Computed values

With GGA-PBEsol, we obtain for the Ti4Co3Pd (11-20) surface [R-3m, rhombohedral] (t_film = 8.5 Å) an E_vac − EF of 4.07 eV.
Calculations on the (110) surface of TiHfCN [P4/mmm] (8.8 Å film) with r²SCAN yield an E_vac − EF of 3.03 eV.